Calculated properties

Task: estimate the r2SCAN meta-GGA result for tetragonal SrPd2InGa (P4/nmm, tetragonal).
Answer: Pd 4d orbital occupancy per atom 9.4, occupied Pd 4d band center relative to the Fermi level -3.19 eV, In 5s orbital occupancy per atom 1.2, occupied In 5s band center relative to the Fermi level -5.58 eV, In 5p orbital occupancy per atom 2.2 and occupied In 5p band center relative to the Fermi level -2.80 eV

Q: What does r2SCAN+rVV10 give for YbCmSe3 (Cmcm)?
A: The Se 4p orbital occupancy per atom is 4.5 and the occupied Se 4p band center relative to the Fermi level is -2.04 eV.

Task: estimate the r2SCAN+rVV10 result for Sr2PoBr2 (P-3m1).
Answer: Po 6p orbital occupancy per atom 5.4, centroid of the occupied Po 6p PDOS (E_VBM = 0) -0.70 eV, Br 4p orbital occupancy per atom 5.8 and centroid of the occupied Br 4p PDOS (E_VBM = 0) -3.06 eV

Q: What does r2SCAN meta-GGA give for tetragonal CoPd6Au (P4/mmm, tetragonal)?
A: The Co 3d orbital occupancy per atom is 7.5, the occupied Co 3d band center relative to the Fermi level is -2.72 eV, the Pd 4d orbital occupancy per atom is 9.3, the occupied Pd 4d band center relative to the Fermi level is -2.57 eV, the Au 5d orbital occupancy per atom is 9.7 and the occupied Au 5d band center relative to the Fermi level is -4.10 eV.